Simulation summary

With PBEsol, we obtain for a single Ta adatom on Mo(110) under 3% of biaxial tension (remark: the same calculation in r2SCAN+rVV10 missed its lab check on metal adatoms) an adsorption energy referenced to the isolated gas-phase atom (negative if bound) of -7.810 eV.
With harmonic transition-state theory on optB88-vdW//rev-vdW-DF2, we obtain for the reaction of adsorbed HfF<sub>2</sub> with adsorbed H to form adsorbed HfF and HF on the Si-terminated (210) surface of HfSi (lattice constants b < c < a) (remark: the same calculation in rev-vdW-DF2 missed its lab check on barriers) a base-10 logarithm of the per-site forward rate constant in s⁻¹ at 200 °C and unit coverages of -13.7, a base-10 logarithm of the per-site forward rate constant in s⁻¹ at 300 °C and unit coverages of -8.8, a base-10 logarithm of the per-site forward rate constant in s⁻¹ at 400 °C and unit coverages of -5.3 and a base-10 logarithm of the per-site reverse rate constant in s⁻¹ at 300 °C and unit coverages of 11.1.
Calculations on zinc blende GaN with Zn on 25% of the cation sites and Sn on 25% of the cation sites (stress-free, one quasi-random Ga24Zn12Sn12N48 cell) with r2SCAN+rVV10 yield a mean net Bader charge of Ga of 1.64 e, a mean net Bader charge of Sn of 2.00 e, a mean net Bader charge of Zn of 1.10 e and a mean net Bader charge of N of -1.60 e.
Calculations on Al-site Ba in Ga<sub>7</sub>AlAs<sub>8</sub> (space group F-43m, #216) (ordered phase of the alloy) with DD-RSH-CAM (remark: this method missed its lab check on levels) yield a PL band width W(300 K) for electron capture by the 0 state of 0.34 eV.
Calculations on a single Sb adatom on Ta(110) with PBEsol (remark: the same calculation in r2SCAN+rVV10 missed its lab check on barriers) yield an E<sub>a</sub> for hopping along the fast-diffusion direction of 0.467 eV.
Calculations on an ordered monolayer of the thiol C12H23F3S (R-SH → RS* + H*, R = 12,12,12-trifluorododecyl, H* on a surface anion) on clean GaN(10-10) surface (packing density 4.06 molecules/nm², 2 per supercell) with rev-vdW-DF2 (remark: this kind of calculation missed its lab check; such tilts were far too large) yield an average tail tilt angle from the surface normal of 45.5 deg.
Calculations on interstitial Ag in cubic Sc2O3 (space group Ia-3) with r2SCAN with HSE06 band edges (remark: a lower state may be missing; less sure for a partly filled d or f shell; the host's gap may be too narrow) yield a trap level E<sub>t</sub> − E<sub>v</sub> (2+/+) of 1.17 eV and a trap depth E<sub>c</sub> − E<sub>t</sub> (2+/+) of 4.52 eV.
With r²SCAN, we obtain for an O atom (bonded to 2 Ga and 1 Zn; 3.70 Å from the defect) at an O vacancy holding two H (charge +2; as one H on metal and a hydroxyl; the missing O was bonded to 3 Ga; nearest metals Ga at 1.6 Å, Ga at 2.6 Å, Ga at 3.0 Å, Ga at 3.3 Å and Ga at 3.3 Å) in amorphous GaZnO_x (Ga/Zn = 5/1) (remark: such values missed their lab check; a learned potential made the glass) an electric quadrupole coupling constant C_Q of the O-17 nucleus of 5.15 MHz and a quadrupolar asymmetry of 0.31.
With rev-vdW-DF2, we obtain for CHOH_ad on the iridium (111) facet already bearing Cp ligands at a surface density of 1.9 nm⁻² (A = 1.61 nm²) (remark: the layer has a lower arrangement that the search missed) a minimum adsorbate–surface C–Ir distance of 1.90 angstrom, an internal C-H bond length of the adsorbate of 1.10 angstrom, an internal C-O bond length of the adsorbate of 1.32 angstrom and an internal O-H bond length of the adsorbate of 1.00 angstrom.
With HISS + transition-state theory with r2SCAN prefactors, we obtain for hydrogen interstitial (H_i) in amorphous In-Si oxide with In:Si = 14:1 (S1 (152-atom structural model)) (remark: a learned potential made the glass; the activation energy is too high, to judge by measurements on In-Ga-Zn oxides) a log D (base 10, D in cm²/s) for the +1 charge state at 100 °C of -19.6, a log D (base 10, D in cm²/s) for the +1 charge state at 200 °C of -15.7, a log D (base 10, D in cm²/s) for the +1 charge state at 300 °C of -13.2 and a log D (base 10, D in cm²/s) for the +1 charge state at 400 °C of -11.4.
With ωB97M-V/SMD//B3LYP-D4, we obtain for Si–C bond cleavage in the SiC or SiCO cluster model Si(OH)<sub>2</sub>F-CH<sub>2</sub>SiH<sub>3</sub> by NH<sub>2</sub>O⁻ in aqueous solution (3 extra explicit H2O, [etchant] = 1 M, associative pathway) (remark: this method missed its lab check) a Gibbs free energy of the reactant complex relative to the separated reactants at 25 °C of -35.3 kJ/mol, a ΔG‡(TS1) relative to separated reactants (Si–O formation + 2 H transfers, 25 °C) of 32.0 kJ/mol, a ΔG of the first intermediate (adduct) vs. separated reactants at 25 °C of -12.8 kJ/mol, a ΔG of TS2 vs. separated reactants (Si–O formation, 25 °C) of 46.1 kJ/mol, a free energy of intermediate 2 (an adduct) with respect to the isolated reactants at 25 °C of 38.6 kJ/mol and a Gibbs energy of the third transition state relative to the separated reactants (Si-C breaking and H transfer, 25 °C) of 102.6 kJ/mol.
Calculations on the aqueous conversion of [Ga(C7H4O3)(H2O)4]⁺ (octahedral, singlet, ligand bound by 1 carboxyl O and 1 phenolic O) to [Ga(C7H5O3)(OH)(H2O)4]⁺ (octahedral, singlet, ligand bound by 1 carboxyl O, protonated at phenolic O) (balanced by liquid water; ligand, in any protonation state: salicylate) with ωB97M-V/SMD//B3LYP-D4 with 12 explicit outer waters and a learned potential's vibrations (remark: not checked against measurements; unsure by about 10 kJ/mol) yield a standard ΔG at 25 °C of 19.0 kJ/mol.
With HSE06 ΔSCF on r2SCAN+rVV10 geometries, we obtain for a surface O atom (bonded to 2 Hf, and to Al of the adsorbate; level with the adsorbate-free surface's top heavy atom) beside intact adsorbed AlCl3 on bare m-HfO<sub>2</sub>(-111) surface (θ = 0.76 nm⁻²) (remark: its lab check passed, but had no case like this) an O 1s core ionization energy (relative to the vacuum level of the surface with no adsorbate, calibrated using one experimental peak) of 535.58 eV and a binding energy offset of the oxygen 1s photoemission peak from the substrate's own peak of 0.09 eV.
Calculations on a complex of Al-site Ge and Al-site Zr in wurtzite aluminium nitride (space group P6<sub>3</sub>mc, #186) (charge +1, spin 1/2, about Cs symmetry, nucleus: Al with 4 N at 1.87 to 1.93 Å, 3.0 Å from the atom with the most spin) with HSE06 (remark: this charge is never the stable one; the isotropic part lacks core polarization) yield an isotropic ²⁷Al HFCC of 20.9 MHz and a b(²⁷Al) = (A<sub>∥</sub> − A<sub>iso</sub>)/2 of 0.38 MHz.
Calculations on the reaction Y-O + NH3 → Y-NH2 + H-O of one molecule with one Y-O bond in amorphous Y2O3 (at one 2.44 Å bond picked as typical, with the attacked Y bonded to 6 O, and the leaving O to 4 Y at angles of 100°, 106° and 142° to the bond, in the product) with r2SCAN+rVV10 (remark: a learned potential made the glass; other bonds change too; the attacked bond doesn't fully break) yield a r(Y_attacked–O_leaving) of 2.63 angstrom, an Y–N distance (attacked atom to the molecule's N) of 2.54 angstrom, a distance d(N–H) between the molecule's N and the H being transferred of 3.00 angstrom and a distance of the transferred hydrogen atom from the leaving oxygen atom of 1.00 angstrom.
With LC-ωPBE-D3(BJ)/SMD//B3LYP-D4, we obtain for Si–N bond cleavage by H<sub>3</sub>PO<sub>4</sub> together with H<sub>3</sub>O⁺ in the silicon nitride cluster model Si(NH<sub>2</sub>)<sub>2</sub>(OH)-NHSiH<sub>3</sub> in aqueous solution (reactants plus 3 explicit H2O, preformed etchant complex conc. 1 M, associative mechanism) (remark: this method missed its lab check; no saddle was found, so a constrained structure stands in for it) a fourth transition-state free energy with respect to infinitely separated reactants (silicon–nitrogen bond cleavage, 25 °C) of -41.6 kJ/mol.